First-principles data

formula	symmetry	case	theory	average distance between Ce and its 6 nearest neighbours [angstrom]	average distance between Zr and its 6 nearest neighbours [angstrom]
monoclinic Sr₂CeZrN₄	P2/m, No. 10	superlattice with a 1 + 1 repeat	hybrid DFT (HSE06)	2.381	2.306